According to r2SCAN meta-GGA, the (010) facet of WMo in Cmme (t_film = 8.9 Å) has a density of states within about 0.2 eV of the Fermi level of 0.717 states/eV per atom.